Calculated properties

| Formula | System | Method | Remark | Result |
|---|---|---|---|---|
| a-In–Ga–Zn–O with cation ratio In:Ga:Zn = 3:1:1 | O atom (bonded to 3 In and 1 Zn; 3.12 Å from the defect) at an O vacancy holding one H (charge -1; as H on metal; the missing O was bonded to 3 In; nearest metals In at 1.8 Å, In at 1.9 Å, In at 2.1 Å, Ga at 3.5 Å and In at 3.7 Å) | r2SCAN | such values missed their lab check; a learned potential made the glass; it may ionize in a larger cell; metals trap two of the electrons, and in HSE06 such forms are almost never as stable as charge +1 | ¹⁷O quadrupole coupling constant (C_Q) -1.11 MHz; EFG asymmetry parameter η 0.61 |
| vanadium (110) surface | - | PBEsol | - | d-band center ε_d (top-layer V, vs. E_F) 0.76 eV |
| amorphous InGaZnO₄ generated with a cooling rate of 270 K/ps | Zn atom (bonded to 5 O at 1.97 to 2.26 Å), pristine, quenched model 8 | r2SCAN | such values missed their lab check; a learned potential made the glass | zinc-67 quadrupolar coupling C_Q 19.9 MHz; EFG asymmetry parameter η 0.43 |
| bare Cu(111) | reaction HfCpCl3 → HfCl3* + C5H5* (HfCpCl3 = trichloro(cyclopentadienyl)hafnium), 0.88 nm² cell, gas at 10 Pa | transition-state theory on r²SCAN+rVV10 | this method missed its lab check on sticking probabilities; with estimated vibrations | log10 of the pre-exponential factor for the reaction from the adsorbed state in s⁻¹ at 250 °C 12.6; lg(k/s⁻¹) for the reaction starting from the adsorbed state, 250 °C 2.8 |
| gas-phase reaction BiH2(CF3) → BiH2 + CF3 | - | a collision-limit estimate on ωB97M-V//PBE0-D3(BJ) | not checked against measurements | upper-limit estimate of log10(k_∞ / s⁻¹) at T = 200 °C -4.9; upper-limit estimate of log10(k_∞ / s⁻¹) at T = 300 °C -0.9; upper-limit estimate of log10(k_∞ / s⁻¹) at T = 400 °C 1.8 |
| amorphous carbon-doped silicon oxide (SiCOH) with a methyl/Si molar ratio of unity (represented by Si₂₂C₂₂O₃₃H₆₆) | one N2 molecule, at the TS, bottleneck of one cell, d(center–nearest atom) = 1.81 Å in the unperturbed host, guest–host d_min = 2.46 Å for N···H | r²SCAN+rVV10 | the glass is a bond-switching model; one of the path's saddles is unconfirmed, so the barrier may be too low | net Bader charge on the molecule -0.02 e; molecular bond length d 1.112 angstrom; largest shift in position of a host atom 1.83 angstrom; strain energy of the glass network 0.28 eV |
| product complex for the gas-phase silylation reaction Rh(CH₂CHCH₂)₃ + SiH₂Cl₂ → Rh(CH₂CHCH₂)₂(SiHCl₂) + CH₃CHCH₂ | in the singlet electronic state | PW6B95-D3(BJ)//ωB97X-D3(BJ) | not checked against measurements | H(298 K) − ΣH(free reactants, 298 K) -107.0 kJ mol⁻¹ |
| aqueous equilibrium [Zr(OH)(H2O)6]³⁺ + H2O ⇌ [Zr(OH)2(H2O)6]²⁺ + H⁺ | - | DLPNO-CCSD(T)/CBS//B3LYP-D4 plus ωB97M-V/SMD solvation with no outer waters and a literature proton hydration energy | the same calculation in ωB97M-V/SMD missed its lab check; the method's mean absolute error on like measurements is 4.4 log units | acid ionization constant (pK_a) at 25 °C -2.5 |